Calculated properties

Crystal	Symmetry	Case	experiment	Theory	Remark	Result
amorphous InGaZnO4 with 6.9 OH per nm²	-	F atom (bonded to C; one of 2 alike) of intact adsorbed CF2, coverage 0.86 per nm²	-	r2SCAN ΔSCF on r2SCAN+rVV10 geometries	its lab check passed, but had no case like this; one small patch, and a learned potential made the glass; the surface is metastable, as it has a lower form; a bond of the surface opens	F 1s core-electron binding energy (CEBE) from the adsorbate-free substrate's vacuum level on a scale anchored to one measured line 691.30 eV
polar orthorhombic (Pca21) Hf0.5Zr0.5O2 with Ge on 6.25% of the cation sites	-	(001) film at -1% biaxial strain, one quasi-random Hf15Zr15Ge2O64 cell, uniform polarization reversal with the polar and spacer layers swapping roles	-	r2SCAN+rVV10	not checked against measurements	ferroelectric switching energy barrier 36.5 meV per formula unit; ΔE between final and initial polarization states, E_final − E_initial, with dopants kept on their original sites 0.3 meV per formula unit; half the switched polarization along c 48.2 μC cm⁻²
bare TiN(100)	-	inhibitor layer of imidazole (bound by imidazole → C3H3N2* + ½ H2), 1.78 nm² cell	-	rev-vdW-DF2//r2SCAN+rVV10	r2SCAN+rVV10 missed its lab check on layers' densities and losses	saturation coverage, until sites run out or further molecules gain over 0.6 eV less than the first 3.9 molecules per nm²
clean ruthenium (0001) surface	-	(cyclopentadienyl)tris(dimethylamido)hafnium adsorbed on a full inhibitor layer of ethanethiol (bound by EtSH → C2H5S* + ½ H2; 6.3 per nm²), less one molecule per cell,, 1.57 nm² cell, gas at 10 Pa	-	transition-state theory on r2SCAN+rVV10	not checked against measurements; with estimated vibrations	log10 of the equilibrium fractional coverage of the molecular (non-dissociated) precursor state at 250 °C, ignoring its reactions -8.6
amorphous Al2O3 with 7.2 F atoms/nm²	-	Al atom (bonded to 3 Cl, and to F of the surface) of intact adsorbed AlCl3, coverage 0.90 per nm²	-	r2SCAN ΔSCF on r2SCAN+rVV10 geometries	its lab check passed, but had no case like this; one small patch, and a learned potential made the glass; the surface is metastable, as it has a lower form; a bond of the surface opens	Al 2p3/2 CLS relative to the substrate component 0.55 eV; initial-state contribution to the Al 2p3/2 core-level shift relative to the substrate peak 0.40 eV; screening component of the substrate-referenced aluminum 2p3/2 binding-energy shift 0.15 eV
zircon-type ZrSiO4	-	missing Zr atom (VZr), charge +1, spin 1/2, about C1 symmetry, nucleus: Zr with 8 O at 2.00 to 2.38 Å, 2.38 Å from the atom with the most spin	-	r2SCAN on HSE06 geometries	the state is in doubt	Voronoi atomic spin population ρ -0.010 electrons
B-O bond cleavage in [B(OH)3-OH]⁻ by HF in aqueous solution	-	3 further explicit waters, etchant at 1 mol/L, dissociative path	-	DLPNO-CCSD(T)/CBS//B3LYP-D4 plus ωB97M-V/SMD solvation	this method missed its lab check; the change with temperature is unreliable	log10 of the pseudo-first-order Eyring rate constant per bond in s⁻¹ at 80 °C and 1 mol/L etchant 8.9
amorphous mixed oxide of indium, gallium and zinc in the atomic proportions 1:3:2	-	O atom (bonded to 2 Ga and 2 Zn; 2.85 Å from the defect) at an O vacancy holding one H (charge +1; as H on metal; the missing O was bonded to 1 Ga and 3 Zn; nearest metals Ga at 1.7 Å, Zn at 2.1 Å, Zn at 2.1 Å, Zn at 2.3 Å and Ga at 3.0 Å)	-	r2SCAN	such values missed their lab check; a learned potential made the glass; the sign means little, as η is near 1	¹⁷O quadrupole coupling constant (C_Q) 2.56 MHz; asymmetry η_Q of the quadrupole coupling tensor 0.92
TeOF⁻ formation by electron attachment to gas-phase TeO2F with loss of a neutral oxygen atom	-	-	-	PBE0-D3(BJ)//ωB97X-D3(BJ)	not checked against measurements	thermochemical threshold at 0 K 0.58 eV
gas-phase electron-impact dissociative ionization e + HfFCl3 → HfCl3⁺ + F + 2e	-	-	-	PBE0-D3(BJ)//ωB97X-D3(BJ)	not checked against measurements	thermochemical threshold at 0 K 14.46 eV
amorphous mixed oxide of indium, gallium and zinc in the atomic proportions 5:1:6	-	Zn atom (neighbours O at 1.93, 1.94 and 2.05 Å; H at 1.66 Å; nearest metal Zn at 2.92 Å; 1.66 Å from the defect) at interstitial H (charge -1; as H on metal; nearest metals Zn at 1.7 Å, In at 2.0 Å, In at 2.6 Å, Zn at 3.0 Å and Ga at 3.1 Å)	-	LAK ΔSCF on r2SCAN geometries	not checked against measurements; a learned potential made the glass; usually not the lowest form at this charge; without the cell's charged background, about 0.2 eV higher per unit of positive charge	ΔE_B(Zn 2p) with respect to the pristine-film Zn average 0.14 eV
molecular O2 at an interstitial site in a-In-Zn-O (In:Zn atomic ratio 5:1)	-	at a site beside a void where it rests at charge 0 as a triplet O2 molecule, with O bonded to In at 2.65 Å, and O bonded to In at 2.54 Å	-	HSE06 (relaxed in HSE06)	a learned potential made the glass; not checked against measurements, and a related check on crystals missed; one site in one model	transition level ε(0/2-) measured down from the CBM 0.23 eV; transition level ε(0/1-) measured down from the CBM 0.75 eV; transition level ε(1-/2-) measured down from the CBM -0.29 eV
clean Ge(001)-2x1	-	reaction SiH3Cl(g) → SiH3* + Cl* (dissociative adsorption; the two halves go to facing atoms of two dimer rows) at whichever two nearby dimer atoms give the lowest path (bare Ge and bare Ge), 2.56 nm² cell	-	r2SCAN+rVV10	not checked against measurements	adsorption energy before reaction, E(adsorbed) − E(separated) -0.45 eV; reaction energy with the separated reactants as the zero of energy, to the product -1.17 eV; E(product, best site found) − E(separated reactants) -1.49 eV
gas-phase electron-impact dissociative ionization e + WCl3Br → WCl2Br⁺ + Cl + 2e	-	-	-	PBE0-D3(BJ)//ωB97X-D3(BJ)	not checked against measurements; a ground state's spin is unsure	thermochemical threshold at 0 K 11.99 eV
clean tungsten (110) surface	-	MoCl5 adsorbed on a full inhibitor layer of HCOOH (bound by HCOOH → CHO2* + ½ H2; 7.4 per nm²), less one molecule per cell,, 1.48 nm² cell	-	transition-state theory on r2SCAN+rVV10	not checked against measurements; with estimated vibrations	Arrhenius E_des for intact molecular desorption at 400 °C 2.22 eV; log10 of the prefactor of molecular desorption in s⁻¹ at 400 °C 18.7; log10 of the first-order rate constant for molecular desorption in s⁻¹ at 250 °C -2.8; log10 of the first-order rate constant for molecular desorption in s⁻¹ at 400 °C 2.0; log10 of the first-order rate constant for molecular desorption in s⁻¹ at 550 °C 5.0
adsorbed HCHO on clean RuAl(110)	-	coverage 1.00 per nm², intact	-	r2SCAN+rVV10	-	Bader charge on the adsorbate (net, positive for electron loss) -0.90 e; change in surface work function due to the adsorbate -0.16 eV
neutral Li atom interacting with a neutral Cd atom in vacuum	-	lowest electronic state found, relative to the separate atoms	-	scalar-relativistic r2SCAN	not checked against measurements	interaction energy at a separation of 0.35 Å 849.4 eV; interaction energy at a separation of 0.4 Å 598.2 eV; interaction energy at a separation of 0.45 Å 433.5 eV; interaction energy at a separation of 0.5 Å 322.9 eV; interaction energy at a separation of 0.6 Å 191.8 eV; interaction energy at a separation of 0.7 Å 120.1 eV
the Σ17 (334)[1-10] symmetric tilt grain boundary in fcc Ag	-	-	-	PBEsol + Landauer transport	the same calculation in r2SCAN missed its lab check; a lower structure may exist; may depend on the cell's size; the boundary changed form in its last relaxation	RA 0.113 fΩ m²; average electron reflection coefficient 8.82 %; G/A (Landauer) 0.7842 ×10¹⁵ S/m²
rutile-phase TiO2 containing 4 In and 4 Ta in place of Ti atoms per 8 formula units	-	lowest arrangement found, stress-free, space group P-421m, the ideal rutile cell's axes a ≤ b	-	r2SCAN+rVV10	not checked against measurements	cell length a 4.774 Å; unit cell parameter b 4.774 Å; c-axis lattice constant 3.216 Å; V/f.u. 36.64 Å3
2H-MoS2 (P63/mmc) containing 2.3×10²¹ cm⁻³ substitutional Re_Mo defects (12.5% of Mo sites)	-	bulk layered crystal, periodic array of neutral dopants, at the undoped r2SCAN+rVV10 lattice, no spin-orbit coupling	-	HSE06 on r2SCAN+rVV10 geometries	this method missed its lab check	theoretical band gap change of the undoped host at the same electron concentration in a jellium background -0.022 eV
single Rh adatom at an A-type step on Rh(111) with 50% Si in the edge row, at every other site	-	-	-	transition-state theory on PBEsol	the same calculation in r2SCAN+rVV10 missed its lab check on barriers; the adatom is metastable, as it's lower once it enters or rearranges the surface; the added element's arrangement is assumed	per-path rate constant for hopping along the foot of the step at 25 °C 0.0041 s⁻¹; per-path rate constant for hopping along the foot of the step at 100 °C 4.2 s⁻¹; per-path rate constant for hopping along the foot of the step at 250 °C 11000 s⁻¹; per-path rate constant for hopping along the foot of the step at 400 °C 920000 s⁻¹
gas-phase conversion of Al(CH3)3 to Al(SiH3)(CH3)2 via silylation by Si2H6 with release of SiH3CH3	-	-	-	CCSD(T)//ωB97X-D3(BJ)	not checked against measurements	activation enthalpy ΔH‡ at 298 K for the singlet pathway from isolated reactants 135.1 kJ/mol
Rh(CO)3⁻ formation by electron attachment to gas-phase RhCl(CO)3 with loss of a neutral chlorine atom	-	-	-	B2GP-PLYP-D3(BJ)//ωB97X-D3(BJ)	not checked against measurements	thermochemical threshold at 0 K 0.89 eV
gaseous As(SiMe3)3	-	-	-	PBE0-D3(BJ)	-	dipole moment 1.22 D; ε_HOMO -6.18 eV; theoretical HOMO–LUMO gap 5.85 eV; ZPE correction to the electronic energy 883.3 kJ/mol; S°(298 K) 673 J/(mol K); harmonic frequency of the mode with the highest IR intensity 858 cm⁻¹
beta-Si3N4	-	C at an interstitial site (C_i), charge +3, spin 1/2, about Cs symmetry, nucleus: Si with 4 N at 1.72 to 1.75 Å, 4.32 Å from the atom with the most spin	-	HSE06	-	Voronoi atomic spin population ρ 0.006 electrons; site-projected net spin of s character (PAW sphere) 0.002 electrons; integrated p spin density inside the atomic PAW sphere 0.004 electrons; integrated d spin density inside the atomic PAW sphere 0.001 electrons
HfZrO4	Pc	Si on Hf's site, polar orthorhombic phase, Hf and Zr in alternate (001) planes, charge -1, spin 1/2, about C1 symmetry, nucleus: Zr with 7 O at 2.09 to 2.29 Å, 3.34 Å from the atom with the most spin	-	r2SCAN on HSE06 geometries	the isotropic part is numerically unsure by about 3 MHz; the isotropic part lacks core polarization; in a test radical the isotropic part was over 25% off the all-electron value	a_iso(⁹¹Zr) -5.93 MHz
w-AlN	-	substitutional Fe impurity at the Al site (FeAl)	AlN (P63mc): defect level above the valence band = 3 eV (polycrystal, for Fe, acceptor, (-/0) transition, Al site, PL excitation spectroscopy)	r2SCAN with HSE06 band edges	less sure for a partly filled d or f shell; the host's gap may be too narrow; this method missed its lab check	transition level ε(2+/1+) measured from the VBM 0.33 eV; transition level ε(2+/1+) measured down from the CBM 5.27 eV; transition level ε(1+/0) measured from the VBM 0.97 eV; transition level ε(1+/0) measured down from the CBM 4.63 eV; transition level ε(0/1-) measured from the VBM 3.72 eV; transition level ε(0/1-) measured down from the CBM 1.88 eV
La,Y-codoped t-ZrO2 (P42/nmc) with 6.25% La and 6.25% Y on the cation sublattice and 3.12% of O sites vacant for charge compensation	-	stress-free, one quasi-random Zr28La2Y2O62 cell	-	r2SCAN+rVV10	not checked against measurements	smallest of the three pseudocubic lattice parameters 5.140 Å; intermediate pseudocubic lattice constant 5.141 Å; maximum pseudocubic lattice parameter 5.190 Å
the gas-phase dissociation MnH(CO)3 → MnH(CO)2 + CO	-	-	-	ωB97M-V//ωB97X-D3(BJ)	not checked against measurements; a ground state's spin is unsure	BDE at 0 K 0.75 eV
gaseous Ta(OH)	-	name: hydroxotantalum	-	CCSD(T)//ωB97X-D3(BJ)	not checked against measurements; spin-contaminated; a ground state's spin is unsure	ionization energy (adiabatic) 6.95 eV
H-covered GaN(0001), with one Si atom in the nearest like top site that isn't bonded to the site	-	reaction H* + H* → H2(g) (recombinative desorption) at two neighbouring top atoms (Ga-H and Ga-H), H on three top atoms in four, 1.05 nm² cell	-	rev-vdW-DF2//r2SCAN+rVV10	not checked against measurements	ΔE_rxn (adsorbed products, before desorption) 1.75 eV
amorphous mixed oxide of indium, gallium and zinc in the atomic proportions 4:1:1	-	In atom (neighbours O at 2.06, 2.10, 2.10, 2.14 and 2.29 Å; nearest metal Ga at 3.06 Å; 5.05 Å from the defect) at an O vacancy (charge +1; the missing O was bonded to 4 In; nearest metals In at 2.2 Å, In at 2.3 Å, In at 2.5 Å, In at 2.7 Å and Ga at 3.3 Å)	-	LAK on r2SCAN geometries	a learned potential made the glass; it may ionize in a larger cell; this form is never the stable one in HSE06	spin-up minus spin-down s-electron count in the atomic PAW sphere 0.006 electrons; p component of the local spin magnetization in the PAW sphere 0.004 electrons; on-site d spin population (PAW sphere) 0.000 electrons